Calculated properties

- amorphous 5:1:3 indium-gallium-zinc oxide, O atom (bonded to 2 In and 2 Zn; 2.55 Å from the defect) at interstitial H (charge -1; as H on metal; nearest metals In at 1.8 Å, In at 1.9 Å, Zn at 2.8 Å, Ga at 2.9 Å and Zn at 3.2 Å): r2SCAN meta-GGA (remark: not checked against measurements; a learned potential made the glass; usually not the lowest form at this charge; without the cell's charged background, about 0.2 eV higher per unit of positive charge; with the core hole its sign may differ) initial-state O 1s core-level shift (CLS) from the mean O binding energy in the defect-free film 0.21 eV, O 1s binding energy shift without final-state effects, relative to the same atom in the absence of the defect -0.01 eV
- amorphous In-Ga-O with In:Ga = 2:1, O atom (bonded to 3 In; 2.89 Å from the defect) at an O vacancy (charge +2; the missing O was bonded to 2 In and 1 Ga; nearest metals Ga at 2.1 Å, In at 2.3 Å, In at 2.4 Å, In at 3.4 Å and In at 3.6 Å): r2SCAN meta-GGA (remark: not checked against measurements; a learned potential made the glass; without the cell's charged background, about 0.2 eV higher per unit of positive charge; with the core hole its sign may differ) initial-state O 1s core-level shift (CLS) from the mean O binding energy in the defect-free film -0.06 eV, O 1s binding energy shift without final-state effects, relative to the same atom in the absence of the defect 0.02 eV
- amorphous In-Ga-Zn oxide (In:Ga:Zn = 10:1:1), O atom (bonded to 3 In; 2.20 Å from the defect) at an O vacancy (charge +2; the missing O was bonded to 3 In and 1 Zn; nearest metals In at 2.0 Å, Zn at 2.2 Å, In at 2.2 Å, In at 2.9 Å and Zn at 3.1 Å): r2SCAN meta-GGA (remark: not checked against measurements; a learned potential made the glass; includes a lasting rearrangement of the glass; without the cell's charged background, about 0.2 eV higher per unit of positive charge; with the core hole its sign may differ) initial-state O 1s core-level shift (CLS) from the mean O binding energy in the defect-free film 0.31 eV, O 1s binding energy shift without final-state effects, relative to the same atom in the absence of the defect 0.47 eV
- amorphous Ga-Zn oxide (Ga:Zn = 1:1), O atom (bonded to 2 Ga and 1 Zn; 2.74 Å from the defect) at interstitial H (charge -1; as H on metal; nearest metals Zn at 1.6 Å, Zn at 1.7 Å, Ga at 2.8 Å, Ga at 3.3 Å and Zn at 3.4 Å): r2SCAN meta-GGA (remark: not checked against measurements; a learned potential made the glass; usually not the lowest form at this charge; includes a lasting rearrangement of the glass; without the cell's charged background, about 0.2 eV higher per unit of positive charge; with the core hole its sign may differ) initial-state O 1s core-level shift (CLS) from the mean O binding energy in the defect-free film -0.72 eV, O 1s binding energy shift without final-state effects, relative to the same atom in the absence of the defect -0.55 eV
- Ga₂O₃ in the amorphous state, O atom (bonded to 4 Ga; 3.58 Å from the defect) at an O vacancy (charge +2; the missing O was bonded to 3 Ga; nearest metals Ga at 1.7 Å, Ga at 2.0 Å, Ga at 2.8 Å, Ga at 3.3 Å and Ga at 3.3 Å): r2SCAN meta-GGA (remark: not checked against measurements; a learned potential made the glass; includes a lasting rearrangement of the glass; without the cell's charged background, about 0.2 eV higher per unit of positive charge; with the core hole its sign may differ) initial-state O 1s core-level shift (CLS) from the mean O binding energy in the defect-free film 0.52 eV, O 1s binding energy shift without final-state effects, relative to the same atom in the absence of the defect 0.22 eV
- amorphous Ga-Zn-O with Ga:Zn = 1:2, O atom (bonded to 1 Ga and 3 Zn; 3.46 Å from the defect) (the lower in shift of 2 such) at an O vacancy holding two H (charge +2; as one H on metal and a hydroxyl; the missing O was bonded to 2 Ga and 1 Zn; nearest metals Ga at 1.9 Å, Ga at 1.9 Å, Ga at 2.9 Å, Zn at 3.0 Å and Zn at 3.3 Å): r2SCAN meta-GGA (remark: not checked against measurements; a learned potential made the glass; without the cell's charged background, about 0.2 eV higher per unit of positive charge; with the core hole its sign may differ) initial-state O 1s core-level shift (CLS) from the mean O binding energy in the defect-free film 0.34 eV, O 1s binding energy shift without final-state effects, relative to the same atom in the absence of the defect 0.04 eV
- amorphous 2:3:1 indium-gallium-zinc oxide, O atom (bonded to 1 In and 2 Ga; 3.59 Å from the defect) at an O vacancy with one H 2.1 Å away (charge -1; as H on metal; the missing O was bonded to 1 In and 2 Ga; the metals nearest to the vacant site are Ga at 1.6 Å, Ga at 1.6 Å, In at 2.3 Å, Ga at 3.5 Å and Ga at 3.8 Å): r2SCAN meta-GGA (remark: not checked against measurements; a learned potential made the glass; metals trap two of the electrons, and in HSE06 such forms are almost never as stable as charge +1; without the cell's charged background, about 0.2 eV higher per unit of positive charge; with the core hole its sign may differ) initial-state O 1s core-level shift (CLS) from the mean O binding energy in the defect-free film -0.24 eV, O 1s binding energy shift without final-state effects, relative to the same atom in the absence of the defect -0.01 eV
- amorphous In-Ga-Zn oxide (In:Ga:Zn = 3:2:1), O atom (bonded to 2 In and 1 Ga; 3.30 Å from the defect) at an O vacancy with one H 2.9 Å away (charge -1; as H on metal; the missing O was bonded to 1 In, 1 Ga and 2 Zn; the metals nearest to the vacant site are Ga at 1.7 Å, In at 1.9 Å, Zn at 2.2 Å, Zn at 2.3 Å and In at 3.6 Å): r2SCAN meta-GGA (remark: not checked against measurements; a learned potential made the glass; it may ionize in a larger cell; metals trap two of the electrons, and in HSE06 such forms are almost never as stable as charge +1; without the cell's charged background, about 0.2 eV higher per unit of positive charge; with the core hole its sign may differ) initial-state O 1s core-level shift (CLS) from the mean O binding energy in the defect-free film 0.21 eV, O 1s binding energy shift without final-state effects, relative to the same atom in the absence of the defect -0.12 eV
- amorphous 2:1:2 indium-gallium-zinc oxide, O atom (bonded to 1 In, 1 Ga and 2 Zn; 2.53 Å from the defect) at interstitial H (charge -1; as H on metal; nearest metals In at 1.8 Å, Zn at 1.9 Å, Ga at 2.7 Å, Zn at 2.8 Å and In at 3.6 Å): r2SCAN meta-GGA (remark: not checked against measurements; a learned potential made the glass; usually not the lowest form at this charge; includes a lasting rearrangement of the glass; without the cell's charged background, about 0.2 eV higher per unit of positive charge; with the core hole its sign may differ) initial-state O 1s core-level shift (CLS) from the mean O binding energy in the defect-free film 0.38 eV, O 1s binding energy shift without final-state effects, relative to the same atom in the absence of the defect 0.00 eV
- amorphous 1:3:6 indium-gallium-zinc oxide, O atom (bonded to 1 In, 1 Ga and 2 Zn; 3.62 Å from the defect) at interstitial H (charge +1; as a hydroxyl; nearest metals Ga at 2.4 Å, Ga at 2.5 Å, Zn at 2.6 Å, Zn at 2.7 Å and Ga at 2.9 Å): r2SCAN meta-GGA (remark: not checked against measurements; a learned potential made the glass; without the cell's charged background, about 0.2 eV higher per unit of positive charge; with the core hole its sign may differ) initial-state O 1s core-level shift (CLS) from the mean O binding energy in the defect-free film 0.31 eV, O 1s binding energy shift without final-state effects, relative to the same atom in the absence of the defect 0.10 eV
- amorphous 3:1:1 indium-gallium-zinc oxide, O atom (bonded to 2 In and 1 Ga; to 3 In and 1 Ga without the defect; 3.71 Å from the defect) at interstitial H (charge -1; as a hydroxyl; nearest metals Ga at 2.4 Å, Zn at 2.5 Å, In at 2.6 Å, In at 2.8 Å and In at 2.9 Å): r2SCAN meta-GGA (remark: not checked against measurements; a learned potential made the glass; it may ionize in a larger cell; metals trap two of the electrons, and in HSE06 such forms are almost never as stable as charge +1; includes a lasting rearrangement of the glass; without the cell's charged background, about 0.2 eV higher per unit of positive charge; with the core hole its sign may differ) initial-state O 1s core-level shift (CLS) from the mean O binding energy in the defect-free film 0.06 eV, O 1s binding energy shift without final-state effects, relative to the same atom in the absence of the defect -0.10 eV
- a-InGaZnO₄ (low density, 5.53 g/cc), O atom (bonded to 1 In and 2 Ga; 3.44 Å from the defect) at an O vacancy with one H 2.7 Å away (charge -1; as H on metal; the missing O was bonded to 1 Ga and 2 Zn; the metals nearest to the vacant site are Ga at 1.4 Å, Zn at 1.8 Å, Ga at 2.9 Å, Zn at 3.4 Å and Ga at 3.7 Å): r2SCAN meta-GGA (remark: not checked against measurements; a learned potential made the glass; metals trap two of the electrons, and in HSE06 such forms are almost never as stable as charge +1; without the cell's charged background, about 0.2 eV higher per unit of positive charge; with the core hole its sign may differ) initial-state O 1s core-level shift (CLS) from the mean O binding energy in the defect-free film 0.17 eV, O 1s binding energy shift without final-state effects, relative to the same atom in the absence of the defect -0.13 eV
- amorphous Ga-Zn-O with Ga:Zn = 2:1, O atom (bonded to 1 Ga and 2 Zn; 2.01 Å from the defect) at interstitial H (charge -1; as a hydroxyl; nearest metals Ga at 2.5 Å, Zn at 2.6 Å, Ga at 2.7 Å, Zn at 2.7 Å and Zn at 2.9 Å): r2SCAN meta-GGA (remark: not checked against measurements; a learned potential made the glass; metals trap two of the electrons; includes a lasting rearrangement of the glass; without the cell's charged background, about 0.2 eV higher per unit of positive charge; with the core hole its sign may differ) initial-state O 1s core-level shift (CLS) from the mean O binding energy in the defect-free film -0.45 eV, O 1s binding energy shift without final-state effects, relative to the same atom in the absence of the defect -0.03 eV
- amorphous In-Zn-O with In:Zn = 1:2, O atom (bonded to 1 In and 3 Zn; 2.83 Å from the defect) at interstitial H (charge -1; as a hydroxyl; nearest metals Zn at 2.2 Å, Zn at 2.2 Å, Zn at 2.6 Å, In at 2.7 Å and In at 2.9 Å): r2SCAN meta-GGA (remark: not checked against measurements; a learned potential made the glass; it may ionize in a larger cell; metals trap two of the electrons, and in HSE06 such forms are almost never as stable as charge +1; without the cell's charged background, about 0.2 eV higher per unit of positive charge; with the core hole its sign may differ) initial-state O 1s core-level shift (CLS) from the mean O binding energy in the defect-free film 0.46 eV, O 1s binding energy shift without final-state effects, relative to the same atom in the absence of the defect 0.06 eV
- amorphous 1:4:1 indium-gallium-zinc oxide, O atom (bonded to 2 Ga and 1 Zn; 3.70 Å from the defect) at an O vacancy holding one H (charge +1; as H on metal; the missing O was bonded to 2 Ga and 1 Zn; nearest metals Ga at 1.9 Å, Ga at 1.9 Å, Zn at 2.3 Å, Zn at 3.6 Å and Zn at 3.7 Å): r2SCAN meta-GGA (remark: not checked against measurements; a learned potential made the glass; without the cell's charged background, about 0.2 eV higher per unit of positive charge; with the core hole its sign may differ) initial-state O 1s core-level shift (CLS) from the mean O binding energy in the defect-free film -0.15 eV, O 1s binding energy shift without final-state effects, relative to the same atom in the absence of the defect 0.01 eV
- amorphous 1:1:4 indium-gallium-zinc oxide, O atom (bonded to 1 Ga and 3 Zn; 3.96 Å from the defect) at an O vacancy with one H 3.8 Å away (charge -1; as H on metal; the missing O was bonded to 1 In, 1 Ga and 2 Zn; the metals nearest to the vacant site are Zn at 1.6 Å, In at 1.6 Å, Zn at 2.1 Å, Zn at 2.4 Å and Ga at 2.9 Å): r2SCAN meta-GGA (remark: not checked against measurements; a learned potential made the glass; it may ionize in a larger cell; metals trap two of the electrons, and in HSE06 such forms are almost never as stable as charge +1; without the cell's charged background, about 0.2 eV higher per unit of positive charge; with the core hole its sign may differ) initial-state O 1s core-level shift (CLS) from the mean O binding energy in the defect-free film 0.67 eV, O 1s binding energy shift without final-state effects, relative to the same atom in the absence of the defect 0.00 eV
- amorphous In-Zn-O with In:Zn = 1:1, O atom (bonded to 1 In and 3 Zn; 3.66 Å from the defect) at an O vacancy (charge 0; the missing O was bonded to 1 In and 3 Zn; nearest metals In at 1.9 Å, Zn at 2.0 Å, Zn at 2.3 Å, Zn at 2.4 Å and In at 2.9 Å): r2SCAN meta-GGA (remark: not checked against measurements; a learned potential made the glass; it may ionize in a larger cell; with the core hole its sign may differ) initial-state O 1s core-level shift (CLS) from the mean O binding energy in the defect-free film 0.66 eV, O 1s binding energy shift without final-state effects, relative to the same atom in the absence of the defect 0.16 eV
- amorphous In2O3, O atom (bonded to 4 In; 3.51 Å from the defect) at interstitial H (charge -1; as H on metal; nearest metals In at 2.1 Å, In at 2.2 Å, In at 2.4 Å, In at 2.5 Å and In at 3.2 Å): r2SCAN meta-GGA (remark: not checked against measurements; a learned potential made the glass; usually not the lowest form at this charge; includes a lasting rearrangement of the glass; without the cell's charged background, about 0.2 eV higher per unit of positive charge; with the core hole its sign may differ) initial-state O 1s core-level shift (CLS) from the mean O binding energy in the defect-free film 0.00 eV, O 1s binding energy shift without final-state effects, relative to the same atom in the absence of the defect -0.24 eV
- amorphous 2:1:3 indium-gallium-zinc oxide, O atom (bonded to 2 In, 1 Ga and 1 Zn; 3.32 Å from the defect) at interstitial H (charge +1; as a hydroxyl; nearest metals In at 2.7 Å, In at 2.8 Å, Zn at 2.8 Å, Zn at 2.8 Å and Ga at 3.1 Å): r2SCAN meta-GGA (remark: not checked against measurements; a learned potential made the glass; includes a lasting rearrangement of the glass; without the cell's charged background, about 0.2 eV higher per unit of positive charge; with the core hole its sign may differ) initial-state O 1s core-level shift (CLS) from the mean O binding energy in the defect-free film 0.38 eV, O 1s binding energy shift without final-state effects, relative to the same atom in the absence of the defect 0.04 eV
- amorphous In-Ga-Zn oxide (In:Ga:Zn = 1:1:2), O atom (bonded to 2 In and 2 Zn; 3.88 Å from the defect) at interstitial H (charge +1; as a hydroxyl; nearest metals Zn at 2.5 Å, Zn at 2.5 Å, In at 2.7 Å, In at 2.7 Å and In at 2.7 Å): r2SCAN meta-GGA (remark: not checked against measurements; a learned potential made the glass; includes a lasting rearrangement of the glass; without the cell's charged background, about 0.2 eV higher per unit of positive charge; with the core hole its sign may differ) initial-state O 1s core-level shift (CLS) from the mean O binding energy in the defect-free film 0.30 eV, O 1s binding energy shift without final-state effects, relative to the same atom in the absence of the defect 0.11 eV
- amorphous In-Ga-O with In:Ga = 1:1, O atom (bonded to 3 In; 2.89 Å from the defect) at an O vacancy (charge +2; the missing O was bonded to 3 In and 1 Ga; nearest metals In at 2.4 Å, In at 2.5 Å, Ga at 2.7 Å, In at 2.7 Å and Ga at 3.2 Å): r2SCAN meta-GGA (remark: not checked against measurements; a learned potential made the glass; the structure isn't a minimum in HSE06; without the cell's charged background, about 0.2 eV higher per unit of positive charge; with the core hole its sign may differ) initial-state O 1s core-level shift (CLS) from the mean O binding energy in the defect-free film -0.51 eV, O 1s binding energy shift without final-state effects, relative to the same atom in the absence of the defect 0.39 eV
- amorphous In-Zn oxide (In:Zn = 2:1), O atom (bonded to 3 In and 1 Zn; 3.70 Å from the defect) at interstitial H (charge +1; as a hydroxyl; nearest metals Zn at 2.4 Å, In at 2.5 Å, In at 2.6 Å, In at 2.7 Å and Zn at 2.8 Å): r2SCAN meta-GGA (remark: not checked against measurements; a learned potential made the glass; without the cell's charged background, about 0.2 eV higher per unit of positive charge; with the core hole its sign may differ) initial-state O 1s core-level shift (CLS) from the mean O binding energy in the defect-free film -0.21 eV, O 1s binding energy shift without final-state effects, relative to the same atom in the absence of the defect 0.32 eV
- amorphous In-Ga-O with In:Ga = 1:2, O atom (bonded to 1 In and 2 Ga; 3.69 Å from the defect) at interstitial H (charge +1; as a hydroxyl; nearest metals Ga at 2.3 Å, Ga at 2.4 Å, In at 2.8 Å, Ga at 3.0 Å and Ga at 3.0 Å): r2SCAN meta-GGA (remark: not checked against measurements; a learned potential made the glass; without the cell's charged background, about 0.2 eV higher per unit of positive charge; with the core hole its sign may differ) initial-state O 1s core-level shift (CLS) from the mean O binding energy in the defect-free film -0.15 eV, O 1s binding energy shift without final-state effects, relative to the same atom in the absence of the defect 0.07 eV
- amorphous Ga-Zn-O with Ga:Zn = 5:1, O atom (bonded to 3 Ga; 3.73 Å from the defect) at interstitial H (charge -1; as a hydroxyl; nearest metals Ga at 2.3 Å, Ga at 2.5 Å, Ga at 2.6 Å, Zn at 2.7 Å and Ga at 2.9 Å): r2SCAN meta-GGA (remark: not checked against measurements; a learned potential made the glass; metals trap two of the electrons; without the cell's charged background, about 0.2 eV higher per unit of positive charge; with the core hole its sign may differ) initial-state O 1s core-level shift (CLS) from the mean O binding energy in the defect-free film 0.02 eV, O 1s binding energy shift without final-state effects, relative to the same atom in the absence of the defect -0.05 eV
- amorphous In-Zn-O with In:Zn = 1:3, O atom (neighbours Zn at 1.96 Å (which has 4 O), Zn at 2.02 Å (3 O), Zn at 2.09 Å (4 O), In at 2.23 Å (6 O); 2.58 Å from the defect) at interstitial H (charge -1; as H on metal; nearest metals Zn at 1.6 Å, Zn at 1.7 Å, Zn at 2.7 Å, In at 2.9 Å and Zn at 3.2 Å): r2SCAN meta-GGA (remark: not checked against measurements; a learned potential made the glass; usually not the lowest form at this charge; includes a lasting rearrangement of the glass; without the cell's charged background, about 0.2 eV higher per unit of positive charge; with the core hole its sign may differ) initial-state O 1s core-level shift (CLS) from the mean O binding energy in the defect-free film -0.24 eV, O 1s binding energy shift without final-state effects, relative to the same atom in the absence of the defect -0.46 eV
- amorphous In-Ga-O with In:Ga = 1:5, O atom (bonded to 3 Ga; 2.84 Å from the defect) at interstitial H (charge -1; as H on metal; nearest metals Ga at 1.6 Å, Ga at 2.9 Å, In at 3.4 Å, In at 3.4 Å and Ga at 3.5 Å): r2SCAN meta-GGA (remark: not checked against measurements; a learned potential made the glass; usually not the lowest form at this charge; without the cell's charged background, about 0.2 eV higher per unit of positive charge; with the core hole its sign may differ) initial-state O 1s core-level shift (CLS) from the mean O binding energy in the defect-free film 0.50 eV, O 1s binding energy shift without final-state effects, relative to the same atom in the absence of the defect -0.26 eV
- amorphous In-Ga-O with In:Ga = 3:1, O atom (bonded to 1 In and 2 Ga; 3.14 Å from the defect) at an O vacancy (charge +2; the missing O was bonded to 2 In and 1 Ga; nearest metals Ga at 2.0 Å, In at 2.5 Å, In at 3.0 Å, In at 3.2 Å and Ga at 3.4 Å): r2SCAN meta-GGA (remark: not checked against measurements; a learned potential made the glass; includes a lasting rearrangement of the glass; without the cell's charged background, about 0.2 eV higher per unit of positive charge; with the core hole its sign may differ) initial-state O 1s core-level shift (CLS) from the mean O binding energy in the defect-free film -0.15 eV, O 1s binding energy shift without final-state effects, relative to the same atom in the absence of the defect 0.00 eV
- amorphous In-Zn-O with In:Zn = 5:1, O atom (bonded to 4 In; 2.85 Å from the defect) at an O vacancy with one H 3.4 Å away (charge -1; as H on metal; the missing O was bonded to 3 In and 1 Zn; the metals nearest to the vacant site are In at 1.7 Å, In at 2.0 Å, In at 2.4 Å, In at 2.5 Å and Zn at 3.7 Å): r2SCAN meta-GGA (remark: not checked against measurements; a learned potential made the glass; the structure isn't a minimum in HSE06; it may ionize in a larger cell; metals trap two of the electrons, and in HSE06 such forms are almost never as stable as charge +1; without the cell's charged background, about 0.2 eV higher per unit of positive charge; with the core hole its sign may differ) initial-state O 1s core-level shift (CLS) from the mean O binding energy in the defect-free film 0.19 eV, O 1s binding energy shift without final-state effects, relative to the same atom in the absence of the defect 0.22 eV
- amorphous 5:1:6 indium-gallium-zinc oxide, O atom (bonded to 2 In, 1 Ga and 1 Zn; 2.37 Å from the defect) at interstitial H (charge +1; as a hydroxyl; nearest metals In at 2.6 Å, In at 2.7 Å, In at 2.7 Å, Zn at 2.9 Å and Ga at 2.9 Å): r2SCAN meta-GGA (remark: not checked against measurements; a learned potential made the glass; includes a lasting rearrangement of the glass; without the cell's charged background, about 0.2 eV higher per unit of positive charge; with the core hole its sign may differ) initial-state O 1s core-level shift (CLS) from the mean O binding energy in the defect-free film 0.47 eV, O 1s binding energy shift without final-state effects, relative to the same atom in the absence of the defect 0.08 eV
- amorphous Ga-Zn-O with Ga:Zn = 1:5, O atom (bonded to 1 Ga and 3 Zn; 3.23 Å from the defect) at an O vacancy holding two H (charge +2; as one H on metal and a hydroxyl; the missing O was bonded to 4 Zn; nearest metals Zn at 1.9 Å, Zn at 2.0 Å, Zn at 2.4 Å, Zn at 2.7 Å and Zn at 3.5 Å): r2SCAN meta-GGA (remark: not checked against measurements; a learned potential made the glass; without the cell's charged background, about 0.2 eV higher per unit of positive charge; with the core hole its sign may differ) initial-state O 1s core-level shift (CLS) from the mean O binding energy in the defect-free film 0.68 eV, O 1s binding energy shift without final-state effects, relative to the same atom in the absence of the defect 0.17 eV
- amorphous 2:1:1 indium-gallium-zinc oxide, O atom (bonded to 2 In, 1 Ga and 1 Zn; 3.85 Å from the defect) at an O vacancy holding one H (charge +1; as H on metal; the missing O was bonded to 3 In and 1 Zn; nearest metals In at 2.0 Å, Zn at 2.0 Å, In at 2.3 Å, In at 2.4 Å and Ga at 3.2 Å): r2SCAN meta-GGA (remark: not checked against measurements; a learned potential made the glass; without the cell's charged background, about 0.2 eV higher per unit of positive charge; with the core hole its sign may differ) initial-state O 1s core-level shift (CLS) from the mean O binding energy in the defect-free film -0.12 eV, O 1s binding energy shift without final-state effects, relative to the same atom in the absence of the defect 0.05 eV